Calculated properties

According to r²SCAN+rVV10, Pt(MeCp)Me3 adsorbed on fluorinated bixbyite Y2O3(111), with 3.1 bridging F per nm² (coverage 0.52 × 10¹⁴ cm⁻², molecular state) has a deformation energy of the surface of 0.09 eV, a deformation energy of the adsorbate of 0.07 eV, an interaction energy of the deformed adsorbate and surface of -1.35 eV and a nonlocal dispersion term of the adsorption energy of -0.53 eV.
At the HSE06 level, a complex of manganese incorporated on the gallium sublattice and fluorine incorporated on the nitrogen sublattice in wurtzite GaN (space group P63mc, no. 186) (charge +2, spin 2, about Cs symmetry, nucleus: Mn with 3 N at 1.90 to 1.92 Å and 1 F at 2.29 Å, part of the defect and with the most spin) (remark: transition-metal guests' couplings missed their lab check; the orbital term is left out, and may be large) shows an isotropic ⁵⁵Mn hyperfine coupling a of -1.94 MHz and an axial ⁵⁵Mn hyperfine coupling b (A∥ = a + 2b) of 20.8 MHz.